Computed values

* AgAlCa2S4 (#121): DFT-PBEsol compression modulus 52 GPa
* Cu2Rh (#12): DFT-r2SCAN compression modulus 195 GPa
* NbPd3W2 (#123): PET-OMat-S (machine-learned potential) compression modulus 213 GPa
* ordered LiCd0.5Zn0.5Sb (#160): DFT (LDA) compression modulus 50 GPa
* Ca2Cu3Pt (#166): PET-OMat-S (machine-learned potential) compression modulus 79 GPa
* ordered In0.25Al0.75P0.5Sb0.5 (#35): DFT-PBEsol compression modulus 63 GPa
* Mo3Si4Ti3 (#38): PET-OMAD-S (machine-learned potential) compression modulus 183 GPa
* AuHRb2 (#166): WC compression modulus 13 GPa
* Cu2SnZr (#225): HSE12 compression modulus 126 GPa
* Ni2RuW (#123): DFT-PBEsol compression modulus 293 GPa
* C3NbTaV (#99): DFT-PBEsol compression modulus 323 GPa
* ordered TiRh2Si0.5Ge0.5 (#65): DFT-HSE06 compression modulus 240 GPa
* ordered MoSSe0.5Te0.5 (#8): HSE06+D3(BJ) compression modulus 71 GPa
* AgMgPt4Sb (#123): PET-OMat-S (machine-learned potential) compression modulus 144 GPa
* SrMg2F6 (P-31m): DFT (LDA) compression modulus 80 GPa
* BaMg3O4 (#221): rigid-ion Morse (force field) compression modulus 92 GPa
* AuInNiSn (#156): DFT-HSE06 compression modulus 101 GPa
* MgPb3S2Se2 (#160): DFT-PBEsol compression modulus 60 GPa
* S4Se6Ti2V3 (#156): r2SCAN+rVV10 compression modulus 39 GPa
* CMgN2 (#12): DFT-r2SCAN compression modulus 109 GPa
* Ag2Ti (#129): PET-OMat-S (machine-learned potential) compression modulus 93 GPa
* RbKZn2Sb2 (P-3m1): DFT-PBEsol compression modulus 29 GPa
* MgBeZn2Te4 (P3m1): SevenNet-0 (machine-learned potential) compression modulus 45 GPa
* Cl6Na2Ru (#148): rVV10 compression modulus 20 GPa